First-principles data

Crystal; Space group; Functional; Magnetic moment per atom [μ_B/atom]
Au1 In2 Pd1; Fm-3m; r2SCAN+rVV10; 0.0